Computed values

rhombohedral ordered ZnS0.2Te0.8 [R3m], applied [11-20]–[0001] shear of +3.38% by GGA-PBEsol -> lowest zone-center optical phonon frequency (negative if imaginary) 29.64 cm^-1
ZnAl2HfN4 [I-42m] by GGA-PBEsol -> lowest zone-center optical phonon frequency (negative if imaginary) 166.7 cm^-1, mean electronic dielectric constant ε_∞ 5.891, n_∞ (orientational average) 2.427, double refraction (n_e − n_o) 0.037
D022-MgAl3 by GGA-PBEsol -> lowest zone-center optical phonon frequency (negative if imaginary) 180.2 cm^-1
monoclinic AlBiO3 [C2/m], biaxially strained by -1% in the (001) plane by GGA-PBEsol -> lowest zone-center optical phonon frequency (negative if imaginary) 71.98 cm^-1
cubic Rb2LiYF6 [Fm-3m] by GGA-PBEsol -> lowest zone-center optical phonon frequency (negative if imaginary) 61.95 cm^-1
orthorhombic LiO2Cl [Cmcm], P = 3 GPa by HSE06+D3 -> lowest zone-center optical phonon frequency (negative if imaginary) 44.35 cm^-1
trigonal CaYZn2Ge2 [P-3m1], fixed CaYCu2Ge2 cell by r2SCAN meta-GGA (remark: doubtful: it relaxed to a cell whose proportions differ from the given one's by over 8%) -> lowest zone-center optical phonon frequency (negative if imaginary) 83.26 cm^-1
tetragonal Zn2SnGeN4 [I-4], -1% axial strain in the [001] direction by r2SCAN meta-GGA -> lowest zone-center optical phonon frequency (negative if imaginary) 156.2 cm^-1, average κ_L at room temperature 43.95 W/m-K, basal-plane (⊥ c) lattice thermal conductivity at room temperature 42.65 W/m-K, lattice contribution to the c-axis thermal conductivity at room temperature 46.55 W/m-K, Tr(κ_L)/3 at room temperature with zero isotopic mass variance 47.58 W/m-K
trigonal Sc2S [P-3m1] by GGA-PBEsol -> lowest zone-center optical phonon frequency (negative if imaginary) 179.8 cm^-1
BaSrBiF [P4/nmm], on the lattice of BaCaBiF by GGA-PBEsol -> lowest zone-center optical phonon frequency (negative if imaginary) 46.23 cm^-1
orthorhombic Ti3O [Cmcm] by r2SCAN meta-GGA -> lowest zone-center optical phonon frequency (negative if imaginary) 76.56 cm^-1
tetragonal WPtCd [P4/nmm] by r2SCAN meta-GGA -> lowest zone-center optical phonon frequency (negative if imaginary) 25.19 cm^-1
monoclinic SrCa4CdTe6 [C2/m] by PET-OMAD-S (machine-learned potential) -> lowest zone-center optical phonon frequency (negative if imaginary) 51.80 cm^-1
rhombohedral MgAl2S4 (magnesium thioaluminate) [R-3m] by r²SCAN+D3(BJ) -> lowest zone-center optical phonon frequency (negative if imaginary) 59.89 cm^-1
orthorhombic CsSnH [Ama2] by DFT-LDA -> lowest zone-center optical phonon frequency (negative if imaginary) 44.43 cm^-1
orthorhombic Rh2Ni2Mg3In [Fmmm], biaxially strained by -3% in the (100) plane by PET-MAD-S 1.6 (machine-learned potential) -> lowest zone-center optical phonon frequency (negative if imaginary) 41.36 cm^-1
monoclinic Ag2SCl6 [C2/m] by HISS -> lowest zone-center optical phonon frequency (negative if imaginary) -92.04 cm^-1
tetragonal ZrZnAl2 [P4/mmm], P = 1.5 GPa by r2SCAN meta-GGA -> lowest zone-center optical phonon frequency (negative if imaginary) 140.1 cm^-1
Rb2ThAu2Te4 [C2/m], on the lattice of K2ThAu2Te4 by GGA-PBEsol -> lowest zone-center optical phonon frequency (negative if imaginary) 13.88 cm^-1
cubic Cu2Ge [Fm-3m] by HISS -> lowest zone-center optical phonon frequency (negative if imaginary) 136.4 cm^-1
tetragonal Ga2SiSe [I-42d] by PET-OMAD-S+D3(BJ) (machine-learned potential) -> lowest zone-center optical phonon frequency (negative if imaginary) 70.31 cm^-1, average κ_L at room temperature 11.61 W/m-K, basal-plane (⊥ c) lattice thermal conductivity at room temperature 11.90 W/m-K, lattice contribution to the c-axis thermal conductivity at room temperature 11.04 W/m-K, Tr(κ_L)/3 at room temperature with zero isotopic mass variance 12.03 W/m-K
alpha-diplatinum silicide, biaxially strained by -2.4% in the (100) plane by HSE12 -> lowest zone-center optical phonon frequency (negative if imaginary) 161.7 cm^-1
Cu3AsS2Se2 [C2] by GGA-PBEsol -> lowest zone-center optical phonon frequency (negative if imaginary) 67.90 cm^-1
tetragonal Ta4CoSi [I422], +1.6% axial strain in the [110] direction by HSE06 hybrid DFT -> lowest zone-center optical phonon frequency (negative if imaginary) 83.95 cm^-1